Simulation summary

crystal	symmetry	system	theory	V/N [A^3/atom]
tetragonal Nb3Ag5	P4/nmm	-	DFT (r2SCAN)	18
rhombohedral SnGeO	R-3m	-	r2SCAN+rVV10	22
CaCuBi	P63/mmc	-	DFT (r2SCAN)	25
orthorhombic Zn3MoO6	Pna2_1	-	r2SCAN+rVV10	11
Ca3ScAlSb4	P41	-	DFT (r2SCAN)	29
Ti11SnN11	P4/mmm	-	DFT (r2SCAN)	11
tetragonal Ir2ReO6	P4_2/mnm	-	DFT (PBEsol)	11
BaCrAs	P4/nmm	-	r2SCAN+rVV10	25
monoclinic CaCuZnMnSe4	Pc	-	DFT (r2SCAN)	25
cubic HfNi3	Pm-3m	spin polarisation off	DFT (r2SCAN)	13
monoclinic MnFeSi5	P2/m	-	DFT (r2SCAN)	13
triclinic CrIr2O7	P-1	-	r2SCAN+rVV10	10